{"formula": "wurtzite GaN", "case": "iron on the gallium site next to calcium on the gallium site, charge -1, spin 5/2, about Cs symmetry, nucleus: Ga with 4 N at 1.94 to 1.95 Å, 3.15 Å from the atom with the most spin, mean of 2 alike", "xc": "DD-PBE0 on HSE06 geometries", "remark": "the isotropic part lacks core polarization", "Fermi contact term for ⁶⁹Ga [MHz]": 7.00, "b(⁶⁹Ga) (axial hf term, A∥ = a + 2b) [MHz]": 0.90}
{"formula": "β-Ga2O3", "case": "gallium vacancy next to hafnium on the gallium site, charge 0, spin 1, on the Ga site with 4 O at a mean 1.84 Å and the Ga site with 4 O at a mean 1.84 Å, about C2h symmetry, nucleus: Ga with 4 O at 1.83 to 1.88 Å, 3.28 Å from the atom with the most spin, mean of 4 alike", "xc": "DD-PBE0 on HSE06 geometries", "remark": "the isotropic part lacks core polarization", "Fermi contact term for ⁶⁹Ga [MHz]": -1.40, "b(⁶⁹Ga) (axial hf term, A∥ = a + 2b) [MHz]": 0.20}